Calculated properties

GGA-PBEsol run on Cu (space group Fm-3m), silicon impurity atom on the (111) facet, Si dopant occupying a surface Cu lattice site in the middle of the terrace, one dopant per 7.6 Å step length, non-reconstructed (332) vicinal slab, 11.7 Å terraces, close-packed B-step with a triangular microfacet (remark: converged only to about 0.04 eV) finished: change in the work function from the clean surface's = 0.01 eV